According to r2SCAN+D4, BaCa<sub>2</sub>I<sub>2</sub>Br<sub>4</sub> [C2, #5] (remark: doubtful: it includes the strain energy of another functional's geometry) has a ΔE<sub>mix</sub> vs. P-31m BaCa<sub>2</sub>Br<sub>6</sub> and P-31m BaCa<sub>2</sub>I<sub>6</sub> of -1.833 meV atom⁻¹.